Task: estimate the rev-vdW-DF2//r²SCAN+rVV10 result for the reaction F(g) → F(surface) on initially clean Au(100) after adsorption of 11.9 F atoms per nm² (1.34 nm² supercell) (remark: r2SCAN+rVV10 missed its lab check; a rebuilt layer, which a real surface needn't reach).
Answer: mean ΔE_rxn from zero up to this coverage -2.87 eV

Q: What does a mean-field microkinetic model on r²SCAN+rVV10//rev-vdW-DF2 (worse than guessing on published processes) give for thermal ALD of MoSi2 on Si-terminated hexagonal MoSi2(10-11) from Mo(N(CH3)2)4, then Si2H6 (doses: 10 Pa for 2 s then 100 Pa for 10 s, with 5 s purges) (remark: this model missed its lab check; growth from the precursor alone may be false; the model has no sink for the precursor's carbon, so any that stays limits growth; saturation is unsure, as dense layers rebuild the surface; unlimited, CVD-like growth from an endless supply of gas, off the film's composition, with solid MoH (which is unstable to its elements at 300 °C, and so stands for an impure film) favoured)?
A: The net Mo deposition per ALD cycle at 100 °C is 7.4 atoms/nm² and the net Si deposition per ALD cycle at 100 °C is 4.6 atoms/nm².

Q: What does r²SCAN on HSE06 geometries give for Ga on Hf's site next to La on Hf's site in HfZrO4 [Pc] (polar orthorhombic phase, Hf and Zr in alternate (001) planes, charge -1, spin 1/2, about C1 symmetry, nucleus: La with 8 O at 2.31 to 2.93 Å, part of the defect, 4.48 Å from the atom with the most spin) (remark: this charge is never the stable one; the isotropic part lacks core polarization)?
A: The ¹³⁹La isotropic hyperfine coupling constant is 93.8 MHz and the b(¹³⁹La) (A∥ = a_iso + 2b) is 25.0 MHz.

Q: What does transition-state theory on HSE06-D3(BJ)//r²SCAN+rVV10 give for the reaction O-H* + SiH2Me2 → O-SiHMe2* + H2 (first ligand exchange) on OH-terminated α-cristobalite SiO2(101) with 4.9 OH nm⁻² as single silanols (cell area 1.63 nm²) (remark: r2SCAN+rVV10 missed its lab check on barriers)?
A: The log10 of the rate constant (s⁻¹) for reaction from the adsorbed state at 300 °C is -2.1 and the log10 of the rate constant (s⁻¹) for reaction from the adsorbed state at 400 °C is 0.0.

Task: estimate the r²SCAN + transition-state theory with a kT/h prefactor result for a regular Ga-O bond near the interface of amorphous SiO2 on β-Ga2O3(-201) (0.0 Å into the β-Ga2O3 from interface 1, total charge 0, reaction: Ga-O + HCl → Ga-Cl + H-O) (remark: one path at one site in one model; the bonds that change differ from those named; not checked against measurements).
Answer: lg(kf/s⁻¹), ZPE-corrected, at 125 °C -3.8, lg(kf/s⁻¹), ZPE-corrected, at 400 °C 3.3, log10 of the reverse-reaction rate per second with zero-point vibrational energy correction, 125 °C -4.9 and log10 of the reverse-reaction rate per second with zero-point vibrational energy correction, 400 °C 2.6

Q: What does DFT (r2SCAN) give for Ge(Nb) in niobium trialuminide [I4/mmm, tetragonal] (remark: not checked against measurements)?
A: The heat of solution of germanium (references: bulk Ge and bulk Nb) is 4.49 eV.

Task: estimate the harmonic transition-state theory on rev-vdW-DF2 result for Ta(NH)I3* + H* → Ta(NH)I2* + HI* on the N-terminated ε-TaN(10-11) surface (remark: this method missed its lab check on barriers; the barrier may be far too high, as the path may not begin at the reactant's lowest pose).
Answer: log10 of the reverse reaction rate per site in s⁻¹ at unit coverages and 300 °C -3.5

Q: What does LAK on r²SCAN geometries give for an O atom (neighbours Ga at 1.87 Å (which has 4 O), Ga at 1.94 Å (3 O), In at 2.21 Å (6 O); 3.27 Å from the defect) at an O vacancy (charge 0; the missing O was bonded to 2 In and 2 Ga; nearest metals Ga at 1.5 Å, Ga at 1.7 Å, In at 2.5 Å, In at 2.7 Å and In at 3.6 Å) in a-InGaO (In:Ga = 3:1) (remark: such values missed their lab check; a learned potential made the glass)?
A: The nuclear quadrupole coupling constant C_Q of ¹⁷O is 3.99 MHz and the EFG asymmetry parameter η is 0.74.

Q: What does r²SCAN+rVV10 give for a substrate-free film of 10 cation planes cut parallel to (110) from a halite-type GaN crystal (Fm-3m) (cell: 2×2, cell area: 50 Å², H2O uptake: 5 per face per cell) (remark: not checked against measurements)?
A: The interlayer spacing between cation layers 1 and 2 (numbered from the surface, averaged over both faces) is 1.958 angstrom, the interlayer spacing between cation layers 2 and 3 (numbered from the surface, averaged over both faces) is 1.538 angstrom, the interlayer spacing between cation layers 3 and 4 (numbered from the surface, averaged over both faces) is 1.478 angstrom, the interlayer spacing between cation layers 4 and 5 (numbered from the surface, averaged over both faces) is 1.496 angstrom and the interlayer spacing between cation layers 5 and 6 (numbered from the surface, averaged over both faces) is 1.484 angstrom.

Q: What does harmonic transition-state theory on RPBE//rev-vdW-DF2 give for the reaction Rh(CH2CHCH2)(CO)2* + H* → Rh(CO)2* + CH3CHCH2* on Al/Rh-terminated RhAl(110) precovered with 7.9 H per nm² (1.01 nm² cell) (remark: the barrier may be too low, as DFT didn't follow the whole path; DFT didn't follow the whole path; may be too fast, as any rise to the separated fragments isn't counted)?
A: The common logarithm of the rate constant of the forward reaction in s⁻¹ per site, at 200 °C and unit coverages is 2.3, the common logarithm of the rate constant of the forward reaction in s⁻¹ per site, at 300 °C and unit coverages is 4.2 and the common logarithm of the rate constant of the forward reaction in s⁻¹ per site, at 400 °C and unit coverages is 5.5.

Task: estimate the r²SCAN+rVV10 result for the reaction Sn(NMe2)4 → Sn(NMe2)3* + NMe2* (dissociative adsorption) on uncovered (10-10) face of ZnO in the wurtzite structure (1.34 nm² supercell) (remark: not checked against measurements).
Answer: adsorption energy before reaction (negative if bound) -3.60 eV and reaction energy relative to the separated reactants, product at the best site found -3.93 eV

Q: What does DFT (r2SCAN) give for a Zn atom (bonded to 5 O at 1.98 to 2.25 Å) in a-GaZnO (Ga:Zn = 1:1) (pristine, quenched model 4) (remark: such values missed their lab check; a learned potential made the glass)?
A: The nuclear quadrupole coupling constant C_Q of ⁶⁷Zn is 13.7 MHz and the EFG asymmetry parameter η is 0.79.

Q: What does DFT (r2SCAN) give for an O atom (bonded to 1 In, 1 Ga and 1 Zn; 3.05 Å from the defect) at an O vacancy holding one H (charge +1; as H on metal; the missing O was bonded to 1 Ga and 3 Zn; nearest metals Zn at 1.8 Å, Zn at 1.8 Å, Zn at 2.2 Å, Ga at 2.7 Å and Zn at 3.3 Å) in amorphous In-Ga-Zn-O (In:Ga:Zn = 1:1:2) (remark: such values missed their lab check; a learned potential made the glass)?
A: The nuclear quadrupole coupling constant C_Q of ¹⁷O is 4.05 MHz and the EFG asymmetry parameter η is 0.31.

Q: What does hybrid DFT (HSE06) give for Ba(Zr) in monoclinic zirconium oxide (μ_tot(q = 0) = 0 μB, μ_tot(q = -1) = 1 μB) (remark: one charge is never the lowest (negative U); from an extrapolated curve; such values missed their lab check)?
A: The lattice relaxation energy in charge state 0, starting from the relaxed structure of charge state -1 is 2.61 eV, the Huang–Rhys S of the final charge state 0 after a vertical transition at the geometry of charge state -1 is 45, the lattice relaxation energy in charge state -1, starting from the relaxed structure of charge state 0 is 3.91 eV and the Huang–Rhys S of the final charge state -1 after a vertical transition at the geometry of charge state 0 is 110.

Q: What does HSE06 on r²SCAN geometries give for an O atom (bonded to 4 In; 3.90 Å from the defect) at an O vacancy holding one H (charge -1; as H on metal; the missing O was bonded to 3 In; nearest metals In at 1.7 Å, In at 1.9 Å, In at 2.2 Å, In at 3.3 Å and In at 3.7 Å) in In2O3 with an amorphous structure (remark: such values missed their lab check; a learned potential made the glass; the structure isn't a minimum in HSE06; it may ionize in a larger cell; metals trap two of the electrons, and in HSE06 such forms are almost never as stable as charge +1)?
A: The nuclear quadrupole coupling constant C_Q of ¹⁷O is 2.97 MHz.

Task: estimate the r²SCAN+rVV10//rev-vdW-DF2 result for the forward step from cyclo[CCCH2CHCHCHCHCH]* to cyclo[CCCH2CCHCHCHCH]* + H* on the Al/Cu-terminated (101) surface of θ-CuAl2 (remark: the same calculation in rev-vdW-DF2 missed its lab check).
Answer: activation barrier relative to the adsorbed reactant 1.75 eV

Q: What does optB86b-vdW on r²SCAN geometries give for Mg(i) in vanadium mononitride [P-6m2, hexagonal] (remark: not checked against measurements; a structure wasn't relaxed in its final electronic state)?
A: The dissolution energy of Mg, referenced to bulk Mg is 10.06 eV.

Q: What does HISS give for the C(As)–V(Ga) center in zincblende gallium(III) arsenide (N↑ − N↓ equivalent to 1 μB at q = -1 and 2 μB at q = -2, higher-lying local minimum at q = -1) (remark: may be a broken-symmetry spin state; the pair isn't bound at some charges; this method missed its lab check)?
A: The charge-state transition level (-2/-1) referenced to the VBM is 0.56 eV and the charge-state transition level (-2/-1) under the CBM is 1.16 eV.

Task: estimate the hybrid DFT (HSE06) result for a Si vacancy near the interface of HfO2/SiO2 on Si(001) (1.7 Å into the Si from interface 1, the upper (001) face of Si against SiO2, at a site bonded to 4 Si) (remark: one site in one model; one charge is only metastable; includes a wider rearrangement of the stack; not converged with the cell's size; this method missed its lab check).
Answer: energy level above the valence band of silicon for a vertical change of charge state from -1 to -2 1.32 eV, reorganisation energy released in charge state -2 after vertical charge transition from -1 0.14 eV, energy level above the valence band of silicon for a vertical change of charge state from -2 to -1 0.99 eV, reorganisation energy released in charge state -1 after vertical charge transition from -2 0.19 eV and mass-weighted structural difference between the equilibrium geometries in charge states -1 and -2 2.1 amu^½ Å

Q: What does r²SCAN + one-dimensional multiphonon theory with HSE06 coupling give for Re on Sn's site in tetragonal rutile SnO2 (net spin 2 μB at charge +1 and 3 μB at charge 0) (remark: one charge would lose its carrier to a band; from an extrapolated curve; such values missed their lab check badly, and real capture can be far faster)?
A: The direct multiphonon hole capture cross-section at room temperature, charge state 0 is 4e-20 cm².

Q: What does DFT (r2SCAN) give for a Zn atom (bonded to 4 O at 1.94 to 2.21 Å) in amorphous In-Ga-Zn-O (In:Ga:Zn = 5:1:3) (pristine, quenched model 6) (remark: such values missed their lab check; a learned potential made the glass; the sign means little, as η is near 1)?
A: The nuclear quadrupole coupling constant C_Q of ⁶⁷Zn is 26.2 MHz and the EFG asymmetry parameter η is 0.94.

Task: estimate the transition-state theory with Eckart tunneling on ωB97M-V//ωB97X-D3(BJ) result for gas-phase abstraction from PtCl2(CO)2 by GeH3 to form PtCl(CO)2 and GeH3Cl (remark: not checked against measurements; overstated, as the saddle lies below the reactants; strong spin-orbit coupling is left out).
Answer: log10 of the reaction efficiency k/k_coll at 100 °C in the high-pressure limit -0.7, log10 of the reaction efficiency k/k_coll at 200 °C in the high-pressure limit -1.4, log10 of the reaction efficiency k/k_coll at 300 °C in the high-pressure limit -1.8 and log10 of the reaction efficiency k/k_coll at 400 °C in the high-pressure limit -2.2

Q: What does hybrid DFT (HSE06) give for substitutional nitrogen (N_O) near the interface in an amorphous Al2O3-on-InGaZnO4 stack, both layers amorphous (layer: amorphous Al2O3, distance from interface 2: 1.4 Å, bonded atoms: 3 Al) (remark: one site in one model)?
A: The net magnetic moment (spin only) in charge state +5 is 0.00 μB, the minimum bond length at the N atom (N–O bond), charge state +5 is 1.188 angstrom and the net atomic charge on the N atom from IAO population analysis, charge state +5 is 0.39 e.

Task: estimate the ωB97X-D3(BJ) result for the saddle point for the gas-phase HfCl2I2 + HI → HfClI3 + HCl protonolysis reaction (singlet-state reaction).
Answer: breaking Hf–Cl bond length 2.53 angstrom, Mayer bond order of the breaking Hf–Cl bond 0.68, breaking H–I bond length 1.83 angstrom, Mayer bond order of the breaking H–I bond 0.54, Hf-I distance (forming bond) 2.93 angstrom and Mayer bond order of the incipient Hf···I bond 0.59